{"formula": "intermediate in the gas-phase ligand metathesis Nb(CH3)Cl4 + Al(CH3)3 → Nb(CH3)2Cl3 + Al(CH3)2Cl", "case": "singlet state, old and new bonds both present", "xc": "ωB97X-D3(BJ)", "r_Al–Cl (bond formed during the reaction) [Å]": 2.21, "Mayer bond order of the new Al–Cl bond made by the reaction": 0.69}
{"formula": "HfO2/SiO2 on Si(001)", "case": "Si atom (bonded to 3 Si at 2.34 to 2.40 Å and 1 Al at 2.38 Å; bonded to the added Al; 1.7 Å into the Si from the Si/SiO2 interface at the channel's upper face) at a Si dangling bond (backed by two Si and one O) with Al in place of the Si (charge 0; 0.7 Å into the Si from the Si/SiO2 interface at the channel's upper face) in a stack", "xc": "r²SCAN ΔSCF on HSE06 geometries", "remark": "atoms' shifts narrowly missed their lab check; one small model of the interface; the frozen core made Si's shifts 12% too large in test molecules", "Si 2p chemical shift relative to the same atom in the absence of the defect [eV]": -0.26}